First-principles data

## Y3MgPd3 in Cmcm
DFT (r2SCAN) results
N_4d(E<sub>F</sub>) of Y in states/(eV·Y atom): 0.90
N_4d(E<sub>F</sub>) of Pd in states/(eV·Pd atom): 0.16

## Ni<sub>2</sub>(OH)<sub>3</sub>Cl in R-3m, No. 166
r2SCAN+U results
average electron effective mass: 4.80 m0

## SrPb<sub>2</sub>OsO<sub>6</sub> (strontium lead osmium oxide) in P2<sub>1</sub>/c, No. 14
DFT (r2SCAN) results
heat of formation: -1.62 eV per atom

## RbUCl4 in C2/c
r2SCAN+U shifted to the HSE06 gap results
photon energy hν at the 10 per micron onset of direct absorption: 0.89 eV
ideal PCE at 0.5 μm absorber thickness (direct transitions only): 27.2 %